DFT results

ordered InSb0.5P0.5 (I-42d, No. 122) | r²SCAN+rVV10 | specific heat at constant volume at 298 K 0.244 kJ/(kg K)
CsCr5S8 (C2/m, No. 12) | DFT-r2SCAN | rms displacement of S along the a axis at 298 K 0.080 angstrom | rms displacement of S along the b axis at 298 K 0.076 angstrom | √⟨u_c²⟩ of S at 298 K 0.082 angstrom